## Na2CdSnCl6 [No. 146]
rMGGAC results
mean electron effective mass: 0.78 electron masses

## Ru4PtNi [Pm]
r²SCAN results
volume: 13.4 Å³ per atom

## C6H10N22O4 [No. 2]
HSE12s results
calculated band gap: 4.05 eV

## Pt2In [No. 194], under an applied pressure of 10 GPa
PET-OMat-S (machine-learned potential) results
volume: 16.5 Å³ per atom

## In6PSb5 [No. 25]
PET-OMAD-S (machine-learned potential) results
formation energy: -0.08 eV per atom

## MnAl [No. 221], (001) in-plane biaxial strain of +1.6%
PBEsol+DMFT results
largest lasting moment of a d shell in the paramagnet: 1.960 μB
largest instantaneous moment of a d shell: 2.564 μB

## BeAs2 [No. 15], (001) in-plane biaxial strain of -0.8%
MACE-MPA-0 (machine-learned potential) results
volume: 19.3 Å³ per atom

## La2ZrSn2 [No. 71]
PBEsol results
density of states within about 0.2 eV of the Fermi level: 1.113 states/eV per atom
shear modulus (Hill average): 33.08 GPa
Young's modulus (Hill average): 85.05 GPa
Poisson's ratio (Hill average): 0.286
longitudinal speed of sound in a polycrystal: 3.994 km/s
transverse speed of sound in a polycrystal: 2.188 km/s

## PbSrZr2O6 [No. 123], under an applied pressure of 6 GPa
PBEsol results
volume: 13.7 Å³ per atom

## Hf4Ag3PdCu4 [No. 65]
PBEsol results
formation energy: -0.19 eV per atom

## C6H4S4 [P21/c], at 1.5 GPa
rVV10 results
hole mass (harmonic mean over directions): 1.765 m_e

## RbMgCuTe2 [No. 119], +3% uniaxial deformation along [110], cell otherwise fixed
DD-RSH-CAM results
calculated band gap: 3.05 eV

## GdCu2O4 [I41/a]
r²SCAN results
largest spin moment on one atom: 6.957 μB

## Cs2CdF4 [No. 139]
MACE-MPA-0 (machine-learned potential) results
bulk modulus: 30 GPa

## Ta2Sn3S6Se4 [P3m1]
rev-vdW-DF2 results
calculated band gap: 0.00 eV

## C4H8N2S3 [No. 4], under an applied pressure of 3 GPa
G0W0+BSE results
binding energy of the lowest direct exciton: 0.994 eV

## Zr6CrSb2 [No. 189], -0.5% uniaxial strain parallel to [1-100]
PET-OMat-S (machine-learned potential) results
energy relative to the unstrained cell: 0.130 meV/atom
uniaxial stress, positive in tension: -0.467 GPa

## RbTaCl6 [No. 12]
HSE06 results
calculated smallest direct gap: 4.087 eV
hole mass (harmonic mean over directions): 2.084 m_e

## Ge6Se5Te [No. 12]
GW (G0W0@r2SCAN) results
remark: doubtful: the gap is so narrow that the bands may be crossed or inverted
calculated band gap: 0.09 eV

## Fe10MnCo [No. 2]
PBEsol+DMFT results
largest lasting moment of a d shell in the paramagnet: 2.405 μB
largest instantaneous moment of a d shell: 2.960 μB

## ordered Cd0.4Hg0.6S0.8Se0.2 [No. 44]
PBEsol results
formation energy: -0.35 eV per atom

## SrPb2SnTe3S [No. 6], +1% uniaxial strain parallel to [100]
B3LYP results
calculated smallest direct gap: 1.779 eV

## Fe6InSb [No. 123], (001) in-plane biaxial strain of +3.6%
PBEsol results
volume: 13.3 Å³ per atom

## Gd2MoO2 [No. 139]
PET-OMat-S (machine-learned potential) results
shear modulus (Hill average): 28.43 GPa
Young's modulus (Hill average): 68.56 GPa
elastic constant C11: 91.85 GPa
elastic constant C12: 39.74 GPa
elastic constant C13: 21.55 GPa
elastic constant C33: 39.73 GPa